First-principles data

compound, space group, system, theory, Eg (G0W0/HSE06) [eV], minimum spin-conserving direct band gap (HSE06+G0W0) [eV], spin splitting of the conduction band edge (HSE06+G0W0) [eV], splitting between majority- and minority-spin valence band edges in HSE06-based G0W0 [eV]
MgFe2O3, C2/c, start: HSE06, G₀W₀@HSE06, 2.94, 2.94, 0.00, 0.00